Calculated properties

Calculations on the TiPtSi2 (100) surface in Pmn2_1, No. 31 (slab thickness = 6.1 Å) with GGA-PBE yield a nearest-neighbor distance averaged over all atoms of 2.507 Å, a film thickness (nucleus to nucleus) of 4.313 Å and a minimum distance between any two atoms of 2.436 Å. With PET-OMAD-S+D3(BJ) (machine-learned potential), we obtain for a sheet of MoSTe in Cm (1 layer) a cleavage energy Ecl of 0.87 J m⁻². With r²SCAN, we obtain for BaAgCuO2 in C2/c, No. 15 a cell volume per atom of 17.5 Å^3/atom. Calculations on the Ga3Al3As2PSb3 (10-10) surface in P31m, No. 157 (slab thickness = 18.8 Å) with HSE06@PBE yield a conduction band minimum below the vacuum level of 3.82 eV. Calculations on the point defect Si_N in NaNO3 in C2/c, No. 15 (1/6 substitution) with GGA-PBEsol yield a net magnetic moment of the simulation cell (spin only) of 0.996 μ_B and a maximum spin magnetic moment on a single atom of 0.199 μ_B. Calculations on the point defect V_Ga⁰ (site 4 of 4) in InGaAs2 in Pm, No. 6 (32-atom simulation cell, with respect to the elemental phases) with GGA-PBEsol yield a ΔEf of 3.01 eV. Calculations on the point defect Al_Rh⁰ in CsCl-type AlRh (supercell of 32 atoms) with GGA-PBE (remark: doubtful) yield a density of states within about 0.4 eV of the Fermi energy of 0.338 states/eV per atom. With PBE+D3(BJ), we obtain for the point defect V_Ta⁰ in TaNbSSe3 in P3m1, No. 156 (supercell of 24 atoms) a mean radial displacement of the defect's first coordination shell (positive outward) of -0.019 Å and a maximum displacement of a host atom from its unrelaxed position of 0.084 Å. Calculations on the Y2Sc3N5 (100) surface in C2/m, No. 12 (slab thickness = 14.2 Å) with GGA-PBEsol yield a valence band maximum below the vacuum level of 3.12 eV. With vdW-DF2, we obtain for a 2D form of Y2C2IBr a density of states within about 0.4 eV of the Fermi energy of 0.258 states/eV per atom. With r²SCAN, we obtain for the point defect Ti_Nb (site 1 of 2) in Ta3Nb2VC3 in P3m1, No. 156 (1/8 substitution) a density of states within about 0.4 eV of the Fermi energy of 0.371 states/eV per atom. Experimentally, Mg2Ge (Fm-3m) has a Debye temperature of 492 K (single crystal, from elastic constants). Calculations on cubic Mg2Ge with r²SCAN yield a speed of sound (longitudinal, polycrystalline) of 6.282 km s⁻¹, a polycrystalline shear wave velocity of 3.994 km s⁻¹ and a ΘD (elastic) of 470.3 K.